Crystal & Case & Theory & Remark & Transition-state energy relative to the adsorbed state [eV] & E$_{TS}$ relative to separated reactants [eV] & Reverse barrier from the adsorbed products [eV] & Overall activation energy, largest rise from any state to a later one, with desorption included [eV] \\
\hline
α-cristobalite SiO$_{2}$(101) with 4.9 single Si-OH groups per nm² & reaction O-Sb(OEt)2* + H2O + H2O → O-Sb(OH)(OEt)* + EtOH + H2O (co-reactant's ligand exchange; following O-H* + Sb(OEt)3 → O-Sb(OEt)2* + EtOH; the grafted Sb is bonded to one O of the surface), 1.63 nm² cell & r2SCAN+rVV10 & this method missed its lab check on barriers & 0.77 & -0.61 & 0.11 & 1.62 \\